First-principles data

wurtzite gallium nitride, Ca_{Ga}–F_{i} pair, charge -1, spin 1/2, about C1 symmetry, nucleus: N with 4 Ga at 1.94 to 1.96 Å, 2.72 Å from the atom with the most spin by r2SCAN on HSE06 geometries (remark: the sign means little, as η is near 1) → quadrupolar coupling constant C_Q for nitrogen-14 -0.23 MHz
c-boron nitride, point defect Mn_{B}, charge -1, spin 5/2, about Td symmetry, nucleus: N with 4 B at 1.54 to 1.57 Å, 3.99 Å from the atom with the most spin, mean of 12 alike by r2SCAN on HSE06 geometries → quadrupolar coupling constant C_Q for nitrogen-14 -0.53 MHz, Voronoi spin population of the atom 0.009 electrons